beta-SiC, Au at the Si position (Au_Si), 3C polytype, charge -1, spin 1, about C3v symmetry, nucleus: Si with 4 C at 1.85 to 1.90 Å, 3.09 Å from the atom with the most spin, mean of 6 alike
functional: r²SCAN on HSE06 geometries
remark: the ground state is unsure; the isotropic part lacks core polarization
isotropic hyperfine constant a(²⁹Si): 5.64 MHz
²⁹Si anisotropic HFCC A_aniso (A∥ = A_iso + 2A_aniso): -0.27 MHz

Si, Cu-Sn pair (Cuᵢ–Sn_Si), charge 0, spin 1/2, about C2v symmetry, nucleus: Si with 4 Si at 2.36 Å, 4.71 Å from the atom with the most spin, mean of 2 alike
functional: DD-PBE0 on HSE06 geometries
remark: probably depends on the cell's size; the isotropic part lacks core polarization
isotropic hyperfine constant a(²⁹Si): -28.1 MHz
²⁹Si anisotropic HFCC A_aniso (A∥ = A_iso + 2A_aniso): -0.33 MHz